Computed values

At the r²SCAN level, Ga$_{2}$Mg$_{3}$Bi$_{3}$ [Fmmm, No. 69] shows a computed bandgap of 0.00 eV.